{"compound": "RbKNa2Se2", "space_group": "P4mm, tetragonal", "method": "PBEsol+D3(BJ)-ATM", "formation energy [eV per atom]": -1.1}
{"compound": "ScTi2InC", "space_group": "P4/mmm, tetragonal", "method": "HSE06", "formation energy [eV per atom]": -0.7}
{"compound": "AgRhSe2", "space_group": "R-3m, rhombohedral", "method": "PET-OMAD-S (machine-learned potential)", "formation energy [eV per atom]": -0.2}
{"compound": "Mg7Se3Te4", "space_group": "R3m, rhombohedral", "method": "PBEsol", "formation energy [eV per atom]": -1.0}
{"compound": "TiAg4Al", "space_group": "Cmmm", "method": "optB86b-vdW", "remark": "doubtful: it includes the strain energy of another functional's geometry", "formation energy [eV per atom]": -0.1}
{"compound": "SrGaScS4", "space_group": "P4/nbm, tetragonal", "method": "r2SCAN+D3(BJ)-ATM+SOC", "formation energy [eV per atom]": -1.7}
{"compound": "TaRuN2", "space_group": "Pmma, orthorhombic", "method": "r2SCAN", "formation energy [eV per atom]": -0.4}
{"compound": "Ge3Si6C", "space_group": "R3m, rhombohedral", "method": "HSE06", "formation energy [eV per atom]": 0.2}
{"compound": "BeInAlSeS3", "space_group": "P1, triclinic", "method": "PBEsol", "formation energy [eV per atom]": -0.9}
{"compound": "TaTiMo2Si4", "space_group": "Pm", "method": "PBEsol", "formation energy [eV per atom]": -0.5}
{"compound": "MgSnSeO6", "space_group": "P312, trigonal", "method": "RPA@r2SCAN", "formation energy [eV per atom]": -1.6}
{"compound": "Cu2Ga2SeS3", "space_group": "C2, monoclinic", "method": "PBEsol", "formation energy [eV per atom]": -0.6}